{"compound": "CrZrN2", "space_group": "Pnma, #62", "method": "r2SCAN", "G [GPa]": 168, "elastic modulus [GPa]": 410}
{"compound": "Fe4Pt", "space_group": "I4/m", "system": "(310) surface", "method": "r2SCAN", "E_vac − E_F [eV]": 4.8}
{"compound": "Fe4AlSi3", "space_group": "R3, #146", "system": "(10-14)-oriented surface", "method": "r2SCAN", "γ_surf [J/m²]": 2.2}
{"compound": "Sc3AsTe3", "space_group": "P21/m", "method": "r2SCAN+rVV10", "ΔE_f [eV atom⁻¹]": -1.4}
{"compound": "Li9Mn10O20", "space_group": "P1, #1", "method": "r2SCAN+U", "incompressibility [GPa]": 110}
{"compound": "Li2CaGeSe4", "space_group": "I-42m", "method": "HSE06", "calculated min. direct gap [eV]": 2.11, "calculated SOC-corrected band gap [eV]": 2.10}
{"compound": "SrGeSe2", "space_group": "Pmc21", "method": "HSE06", "bulk modulus calculated with the HSE06 hybrid functional [GPa]": 38.6, "shear modulus (HSE06) [GPa]": 24, "HSE06 Young's modulus [GPa]": 60}
{"compound": "BaCuB2O5", "space_group": "C2", "method": "r2SCAN+U+rVV10", "mass density [g cm⁻³]": 4.34, "E_compound − E_competing phases [meV/atom]": 27}